Al6Re in Cmcm, interstitial N next to a vacancy of Al, vacancy on the 8e Al site, in a hole beside the vacant site by PBEsol + defect scattering theory (remark: not checked against measurements; only the initial slope, as a whole at.% may add far less; another form may be the real one) => residual resistivity in the dilute limit (averaged over directions) 93.3 μΩ cm per at.%
Al2Ti in Cmmm, Cl at a vacancy of Ti near Ti on Al's site, replacing one 4j Al atom, with the a axis shorter than b by RPBE + defect scattering theory (remark: not checked against measurements) => residual resistivity in the dilute limit (averaged over directions) 91.1 μΩ cm per at.%